First-principles data

Within HSE, interstitial H near the interface of amorphous Hf0.5Zr0.5O2 on amorphous SiO2 (1.3 Å into the amorphous SiO2 from interface 1, bonded to 1 O at charge +1, bonded to 1 Si at charge -1) (remark: one site in one model; its depth differs with its charge; this method missed its lab check) is found to have a (+1/-1) charge transition level above the VBM of amorphous Hf0.5Zr0.5O2 of 3.75 eV, a trap depth below the conduction band of amorphous Hf0.5Zr0.5O2, +1/-1 transition of 1.56 eV, a (+1/-1) charge transition level above the VBM of amorphous SiO2 of 4.52 eV and a trap depth below the conduction band of amorphous SiO2, +1/-1 transition of 2.95 eV.